Calculated properties

When the C-on-Si substitutional center near the interface of SiO2 with the polar basal planes of 4H-SiC (0.8 Å into the 4H-SiC from interface 1, the Si face, (0001), of 4H-SiC against SiO2, at a site bonded to 3 C + 1 O) is calculated with HISS (remark: one site in one model; a metastable level in HSE06; includes a wider rearrangement of the stack; its depth differs with its charge; the same calculation in HSE06 missed its lab check), the (+2/+1) charge transition level above the VBM of 4H-SiC is 1.06 eV and the (+1/0) charge transition level above the VBM of 4H-SiC is 0.63 eV.

When a near-interface hydrogen interstitial in Al2O3/4H-SiC(0001) (4.9 Å into the amorphous Al2O3 from interface 1, the Si face, (0001), of 4H-SiC against Al2O3, bonded to 1 O at charge +1, bonded to 2 Al at charge -1) is calculated with DFT-HSE06 (remark: one site in one model; a metastable level; its depth differs with its charge; this method missed its lab check), the (0/-1) charge transition level above the VBM of 4H-SiC is 0.19 eV, the 0/-1 ionization level below the CBM of 4H-SiC is 2.94 eV, the E(0/-1) − EV, with EV of amorphous Al2O3 is 2.26 eV and the Ec − E(0/-1), amorphous Al2O3 is 3.18 eV.